InGaZnO4 [P2/m], F_i–Hf_In pair, ordered-cation model, ground-state structure for each q by DD-r²SCAN (remark: not checked against measurements) => lowest principal elastic dipole moment at charge 0 (positive sign: defect expands the lattice) 0.2 eV, middle principal value of the elastic dipole tensor Pij at q = 0 (positive = expands the crystal) 5.5 eV, highest principal component of the elastic dipole tensor, P_max (charge state 0, positive for expansion of the host) 6.4 eV
4H-SiC [P63mc], interstitial Mo, in its lowest form at each charge by DFT (r2SCAN) (remark: the spin is unsure; not checked against measurements) => P_min (q = +2, EF at VBM), lowest principal value of the elastic dipole tensor Pij (P > 0 for expansion) 9.1 eV, second-largest principal value of the elastic dipole tensor Pij at q = +2 with the Fermi level at the valence band edge (positive sign for expansion) 25.6 eV, P_max(q = +2, EF = E_VBM), largest eigenvalue of the elastic dipole tensor (positive = expansion) 29.9 eV
β-Ga2O3 [C2/m], V_Ga–In_Ga pair, lowest formation energy configuration for each q by DFT (r2SCAN) (remark: the supercell may bias an open shell's anisotropy; not checked against measurements) => P_min (q = -2, EF at VBM), lowest principal value of the elastic dipole tensor Pij (P > 0 for expansion) -3.0 eV, second-largest principal value of the elastic dipole tensor Pij at q = -2 with the Fermi level at the valence band edge (positive sign for expansion) 13.0 eV, P_max(q = -2, EF = E_VBM), largest eigenvalue of the elastic dipole tensor (positive = expansion) 15.9 eV
quartz (SiO2) [P3221], C_Si–B_Si pair, lowest formation energy configuration for each q by hybrid DFT (HSE06) (remark: the pair may not be bound; not checked against measurements) => P_min (q = -1, EF at VBM), lowest principal value of the elastic dipole tensor Pij (P > 0 for expansion) -12.9 eV, second-largest principal value of the elastic dipole tensor Pij at q = -1 with the Fermi level at the valence band edge (positive sign for expansion) -12.7 eV, P_max(q = -1, EF = E_VBM), largest eigenvalue of the elastic dipole tensor (positive = expansion) -7.0 eV
periclase (MgO), V_Mg–B_Mg pair, lowest formation energy configuration for each q by hybrid DFT (HSE06) (remark: not checked against measurements) => P_min (q = -1, EF at VBM), lowest principal value of the elastic dipole tensor Pij (P > 0 for expansion) -2.7 eV, second-largest principal value of the elastic dipole tensor Pij at q = -1 with the Fermi level at the valence band edge (positive sign for expansion) 0.8 eV, P_max(q = -1, EF = E_VBM), largest eigenvalue of the elastic dipole tensor (positive = expansion) 8.1 eV
diamond cubic Si, V_Si defect, lowest formation energy configuration for each q by hybrid DFT (HSE06) (remark: the spin is unsure) => lowest principal elastic dipole moment at charge 0 (positive sign: defect expands the lattice) -21.3 eV, middle principal value of the elastic dipole tensor Pij at q = 0 (positive = expands the crystal) -21.3 eV, highest principal component of the elastic dipole tensor, P_max (charge state 0, positive for expansion of the host) -0.2 eV
HfO2 [Pca21], interstitial B, in the lowest form on its migration path by DFT (PBEsol) (remark: a rival form or path lies close; not checked against measurements) => P_min (q = +3, EF at VBM), lowest principal value of the elastic dipole tensor Pij (P > 0 for expansion) 1.2 eV, second-largest principal value of the elastic dipole tensor Pij at q = +3 with the Fermi level at the valence band edge (positive sign for expansion) 13.1 eV, P_max(q = +3, EF = E_VBM), largest eigenvalue of the elastic dipole tensor (positive = expansion) 18.3 eV
β-Si3N4, H_i–Si_N pair, lowest formation energy configuration for each q by hybrid DFT (HSE06) (remark: the pair may not be bound; not checked against measurements) => P_min (q = -2, EF at VBM), lowest principal value of the elastic dipole tensor Pij (P > 0 for expansion) -0.1 eV, second-largest principal value of the elastic dipole tensor Pij at q = -2 with the Fermi level at the valence band edge (positive sign for expansion) 29.1 eV, P_max(q = -2, EF = E_VBM), largest eigenvalue of the elastic dipole tensor (positive = expansion) 30.3 eV
wurtzite AlN, V_Al–B_Al pair, lowest formation energy configuration for each q by DD-r²SCAN (remark: not checked against measurements) => P_min (q = -1, EF at VBM), lowest principal value of the elastic dipole tensor Pij (P > 0 for expansion) -17.3 eV, second-largest principal value of the elastic dipole tensor Pij at q = -1 with the Fermi level at the valence band edge (positive sign for expansion) -5.3 eV, P_max(q = -1, EF = E_VBM), largest eigenvalue of the elastic dipole tensor (positive = expansion) -0.6 eV
α-GaN, V_Ga defect, lowest formation energy configuration for each q by DFT (r2SCAN) (remark: the spin is unsure; not checked against measurements) => P_min (q = +1, EF at VBM), lowest principal value of the elastic dipole tensor Pij (P > 0 for expansion) 5.8 eV, second-largest principal value of the elastic dipole tensor Pij at q = +1 with the Fermi level at the valence band edge (positive sign for expansion) 7.9 eV, P_max(q = +1, EF = E_VBM), largest eigenvalue of the elastic dipole tensor (positive = expansion) 7.9 eV
θ-Al2O3, H_i defect, lowest formation energy configuration for each q by DD-r²SCAN (remark: not checked against measurements) => P_min (q = +1, EF at VBM), lowest principal value of the elastic dipole tensor Pij (P > 0 for expansion) -1.1 eV, second-largest principal value of the elastic dipole tensor Pij at q = +1 with the Fermi level at the valence band edge (positive sign for expansion) 3.7 eV, P_max(q = +1, EF = E_VBM), largest eigenvalue of the elastic dipole tensor (positive = expansion) 6.5 eV
monoclinic ZrO2 [P21/c], H_i–Cl_O pair, lowest formation energy configuration for each q by hybrid DFT (HSE06) (remark: the supercell may bias an open shell's anisotropy; not checked against measurements) => P_min (q = -1, EF at VBM), lowest principal value of the elastic dipole tensor Pij (P > 0 for expansion) 2.9 eV, second-largest principal value of the elastic dipole tensor Pij at q = -1 with the Fermi level at the valence band edge (positive sign for expansion) 11.8 eV, P_max(q = -1, EF = E_VBM), largest eigenvalue of the elastic dipole tensor (positive = expansion) 17.4 eV
cubic GaP, C_i defect, most stable configuration on the diffusion path by DFT (PBEsol) (remark: not checked against measurements) => lowest principal elastic dipole moment at charge 0 (positive sign: defect expands the lattice) -4.5 eV, middle principal value of the elastic dipole tensor Pij at q = 0 (positive = expands the crystal) 4.7 eV, highest principal component of the elastic dipole tensor, P_max (charge state 0, positive for expansion of the host) 14.2 eV
zinc-blende SiGe [F-43m], Cu on Si's site, an ordered alloy, in its lowest form at each charge by hybrid DFT (HSE06) (remark: the spin is unsure; not checked against measurements) => P_min (q = -1, EF at VBM), lowest principal value of the elastic dipole tensor Pij (P > 0 for expansion) -9.0 eV, second-largest principal value of the elastic dipole tensor Pij at q = -1 with the Fermi level at the valence band edge (positive sign for expansion) 3.1 eV, P_max(q = -1, EF = E_VBM), largest eigenvalue of the elastic dipole tensor (positive = expansion) 3.1 eV
zircon-type HfSiO4, H_i–F_O pair, lowest formation energy configuration for each q by hybrid DFT (HSE06) (remark: not checked against measurements) => lowest principal elastic dipole moment at charge 0 (positive sign: defect expands the lattice) -1.1 eV, middle principal value of the elastic dipole tensor Pij at q = 0 (positive = expands the crystal) 2.6 eV, highest principal component of the elastic dipole tensor, P_max (charge state 0, positive for expansion of the host) 10.9 eV
cubic BN, Co_B defect, lowest formation energy configuration for each q by hybrid DFT (HSE06) (remark: not checked against measurements) => P_min (q = +1, EF at VBM), lowest principal value of the elastic dipole tensor Pij (P > 0 for expansion) 15.2 eV, second-largest principal value of the elastic dipole tensor Pij at q = +1 with the Fermi level at the valence band edge (positive sign for expansion) 15.5 eV, P_max(q = +1, EF = E_VBM), largest eigenvalue of the elastic dipole tensor (positive = expansion) 26.6 eV
bixbyite In2O3, Al_In defect, lowest formation energy configuration for each q by DFT (r2SCAN) (remark: not checked against measurements) => lowest principal elastic dipole moment at charge 0 (positive sign: defect expands the lattice) -13.2 eV, middle principal value of the elastic dipole tensor Pij at q = 0 (positive = expands the crystal) -13.2 eV, highest principal component of the elastic dipole tensor, P_max (charge state 0, positive for expansion of the host) -11.4 eV
MnP-type NiSi [Pnma], V_Ni–Ga_Ni pair, most stable configuration on the diffusion path by DFT (r2SCAN) (remark: a rival form or path lies close; not checked against measurements) => minimum principal component of the elastic dipole tensor (positive = expansive) 0.3 eV, intermediate eigenvalue of the elastic dipole tensor (positive for lattice expansion) 2.6 eV, largest eigenvalue of the defect force-dipole tensor (positive when the defect expands the lattice) 6.5 eV
hexagonal La2O3, Fe_La defect, lowest formation energy configuration for each q by DFT (r2SCAN) (remark: the supercell may bias an open shell's anisotropy; not checked against measurements) => P_min (q = +2, EF at VBM), lowest principal value of the elastic dipole tensor Pij (P > 0 for expansion) -9.9 eV, second-largest principal value of the elastic dipole tensor Pij at q = +2 with the Fermi level at the valence band edge (positive sign for expansion) -6.8 eV, P_max(q = +2, EF = E_VBM), largest eigenvalue of the elastic dipole tensor (positive = expansion) 3.0 eV
α-MoSi2 [I4/mmm], Mo on Si's site by DFT (PBEsol) (remark: not checked against measurements) => minimum principal component of the elastic dipole tensor (positive = expansive) 6.9 eV, intermediate eigenvalue of the elastic dipole tensor (positive for lattice expansion) 8.1 eV, largest eigenvalue of the defect force-dipole tensor (positive when the defect expands the lattice) 11.7 eV
C-type Y2O3, Hf_Y defect, lowest formation energy configuration for each q by DFT (r2SCAN) (remark: the supercell may bias an open shell's anisotropy; not checked against measurements) => lowest principal elastic dipole moment at charge 0 (positive sign: defect expands the lattice) -7.1 eV, middle principal value of the elastic dipole tensor Pij at q = 0 (positive = expands the crystal) -4.7 eV, highest principal component of the elastic dipole tensor, P_max (charge state 0, positive for expansion of the host) -2.7 eV
diamond (C), O_C–As_C pair, lowest formation energy configuration for each q by DFT (r2SCAN) => P_min (q = +1, EF at VBM), lowest principal value of the elastic dipole tensor Pij (P > 0 for expansion) 8.7 eV, second-largest principal value of the elastic dipole tensor Pij at q = +1 with the Fermi level at the valence band edge (positive sign for expansion) 33.8 eV, P_max(q = +1, EF = E_VBM), largest eigenvalue of the elastic dipole tensor (positive = expansion) 65.1 eV